At the HISS level, an interstitial O2 molecule in amorphous In-Ga-Zn oxide (In:Ga:Zn = 1:1:2) (Fermi level at the conduction band minimum, against O2 gas) (remark: a learned potential made the glass; not checked against measurements, and a related check on crystals missed; without dispersion) shows a standard deviation over sites beside voids of the formation energy (charge 0) of 0.46 eV, a standard deviation over sites beside voids of the formation energy (charge -1) of 0.51 eV and a standard deviation over sites beside voids of the formation energy (charge -2) of 0.68 eV.
According to r2SCAN, an O-vacancy defect with NH added, near the a-Al$_{2}$O$_{3}$/a-InGaZn$_{4}$O$_{7}$ heterointerface (d$_{int}$ = 0.2 Å (in a-Al$_{2}$O$_{3}$, from interface #1)) (remark: one site in one model; a nearby site is lower; a lower state of another sort isn't counted; a lower structure may be missing; not checked against measurements) has a passivation reaction energy (negative if exothermic) exchanging atoms with N2 molecules and H2 molecules (Fermi level at mid-gap of amorphous InGaZn4O7) of 0.13 eV and a passivation reaction energy (negative if exothermic) from NH3, releasing H2 (Fermi level at mid-gap of amorphous InGaZn4O7) of 1.12 eV.
According to rev-vdW-DF2//r2SCAN+rVV10, the reaction Mg (adatom) + In (top layer) → Mg (top layer) + In (adatom) (an adatom's exchange into the top layer) on clean InAs(110) (1.57 nm² cell) (remark: not checked against measurements) has an activation barrier of 0.88 eV and a reverse barrier of 1.54 eV.
At the transition-state theory on ωB97M-V//r2SCAN+rVV10 level, the reaction OH* + EtOH → OEt* + H2O (EtOH = ethanol) on methylated amorphous SiO2 (a model of SiOCH), with 2.8 Si-CH3 and 1.4 OH per nm² (1.45 nm² cell, gas at 10 Pa) (remark: r2SCAN+rVV10 missed its lab check on sticking probabilities; one patch of a glass that a learned potential made; the slab may have a lower form; with estimated vibrations) shows a log10 of the net rate per site in s⁻¹, ignoring competing reactions (150 °C) of -7.2, a log10 of the net rate per site in s⁻¹, ignoring competing reactions (250 °C) of -5.9, a log10 of the net rate per site in s⁻¹, ignoring competing reactions (350 °C) of -5.0 and a log10 of the net rate per site in s⁻¹, ignoring competing reactions (450 °C) of -4.4.
According to HSE06-D3(BJ)//r2SCAN+rVV10, the etch step (*Si)SiCl3 + HCl(g) → *SiH + SiCl4(g) (HCl breaking the last Si-Si back bond; once the site has reacted with 2 HCl) on Si(110), with one H on each top Si atom (1.25 nm² cell) (remark: its k-points omit Γ, so the gap may be too wide; may include the relief of strain in an etched pit) has a theoretical gap of the thin slab with its surface states (after the step, with any gaseous product gone) of 2.55 eV, a highest occupied level of the slab (after the step, with any gaseous product gone, relative to vacuum) of -5.59 eV and a lowest unoccupied level of the slab (after the step, with any gaseous product gone, relative to vacuum) of -3.03 eV.
According to r2SCAN+rVV10, O replacing one Se atom in isolated 1L puckered SnSe (remark: the carrier is lower when delocalised; an unsure charge correction; such values missed their lab check) has a transition level above valence band (+2/0) of -0.39 eV, a transition level below conduction band (+2/0) of 1.77 eV and a transition level relative to the vacuum level (+2/0) of -5.04 eV.
According to r2SCAN-D4//rev-vdW-DF2, the sublimation Ga2(NEt2)2H4(s) → Ga2(NEt2)2H4(g) (molecular crystal, space group P21/c, 2 formula units per primitive cell, hypothetical packing copied from the Al analogue) (remark: the same calculation in rev-vdW-DF2 missed its lab check on differences between like compounds) has a static sublimation energy (no vibrations) of 84.1 kJ/mol, a sublimation enthalpy at 298 K (estimated as the static energy minus 2RT) of 79.1 kJ/mol and a D4 dispersion part of the static sublimation energy of 57.0 kJ/mol.
According to HSE06 on r2SCAN geometries, an O atom (neighbours Ga at 1.83 Å (which has 4 O), Zn at 1.86 Å (4 O), In at 2.17 Å (6 O); 2.95 Å from the defect) at an O vacancy (charge 0; the missing O was bonded to 2 In and 1 Zn; nearest metals In at 1.6 Å, In at 2.3 Å, Ga at 2.8 Å, Zn at 2.9 Å and Ga at 3.4 Å) in a-InGaZnO (In:Ga:Zn = 3:2:1) (remark: such values missed their lab check; a learned potential made the glass) has a quadrupole coupling C_Q of ¹⁷O of 4.91 MHz and a field-gradient asymmetry η of 0.13.
According to transition-state theory on rev-vdW-DF2//r2SCAN+rVV10, the reaction [Cl]* + Ru(EtCp)2 → EtCp* + [Cl]Ru(EtCp) (Ru(EtCp)2 = bis(ethylcyclopentadienyl)ruthenium) at a full inhibitor layer of trichloro(propyl)silane (bound by Si(nPr)Cl3 → SiC3H7Cl2* + Cl*; 1.7 per nm²), less one molecule per cell, on clean (100)-oriented TiN surface (in-plane cell area 1.78 nm², pressure of the gas 10 Pa) (remark: not checked against measurements; no saddle was found; the products lie above the transition state; with estimated vibrations) has a log10 of the reaction probability per collision (250 °C) of -29.4.
According to PBEsol on r2SCAN+rVV10 geometries, a freestanding ZrO$_{2}$ membrane with (100) faces and 6 cation layers, derived from the monoclinic P21/c polymorph (both in-plane lattice parameters strained by +3%, bare faces) (remark: not checked against measurements) has a surface energy (mean of both faces, relative to the equally strained crystal) of 1.49 J/m², an energy relative to the bulk monoclinic (P21/c) phase without strain of 532.1 meV per cation, an energy of the equally strained crystal that it was cut from relative to the bulk monoclinic (P21/c) phase without strain of 77.0 meV per cation and a magnitude of the difference between its faces' vacuum levels of 0.00 eV.
At the B2GP-PLYP-D3(BJ)//ωB97X-D3(BJ) level, the gas-phase dissociative electron attachment e⁻ + Ga(CH2Ph)Cl2 → Ga(CH2Ph)Cl + Cl⁻ (remark: not checked against measurements) shows a thermochemical threshold energy at 0 K of 0.76 eV.
At the ωB97X-D3(BJ) level, gaseous TiF3(NH2)⁺ (doublet, cation of: amidotrifluorotitanium) shows a zero-point energy of 0.852 eV, a lowest harmonic wavenumber of 75 cm-1 and a highest harmonic wavenumber of 3513 cm-1.
According to binary-encounter-Bethe (BEB) theory on Hartree-Fock orbitals with an ωB97M-V threshold, gaseous TiF4 (name: titanium tetrafluoride) (remark: not checked against measurements; Hartree-Fock's electronic state may differ from DFT's) has an electron-impact ionization rate coefficient (Maxwellian electrons, kT = 2 eV) of 8.7e-18 m³/s, an electron-impact ionization rate coefficient (Maxwellian electrons, kT = 3 eV) of 1.8e-16 m³/s, an electron-impact ionization rate coefficient (Maxwellian electrons, kT = 5 eV) of 2.5e-15 m³/s and an electron-impact ionization rate coefficient (Maxwellian electrons, kT = 10 eV) of 2.3e-14 m³/s.
According to RPBE, Zn at the Σ11 (113)[1$\bar{1}$0] STGB of Rh (fcc) (number of solute atoms per unit GB area = 1.19 nm⁻²) (remark: the same calculation in r2SCAN missed its lab check) has a segregation energy from its most stable site in bulk Rh (negative if bound) (most stable site) of -0.13 eV.
At the ωB97M-V//ωB97X-D3(BJ) level, gaseous GeH2(CF3) (name: dihydrido(trifluoromethyl)germanium) (remark: not checked against measurements) shows a vertical ionization energy of 9.30 eV, an adiabatic ionization energy of 8.35 eV, a vertical electron affinity of 1.69 eV, an adiabatic electron affinity of 2.46 eV and an anion vertical detachment energy of 3.07 eV.
At the LAK on r2SCAN geometries level, an O atom (bonded to 1 Ga and 2 Zn; 3.97 Å from the defect) at an O vacancy holding one H (charge +1; as H on metal; the missing O was bonded to 1 In and 3 Zn; nearest metals Zn at 1.7 Å, Zn at 1.9 Å, In at 2.2 Å, Zn at 2.5 Å and Ga at 3.6 Å) in amorphous In-Ga-Zn oxide (In:Ga:Zn = 1:1:4) (remark: such values missed their lab check; a learned potential made the glass) shows a quadrupole coupling C_Q of ¹⁷O of 4.93 MHz.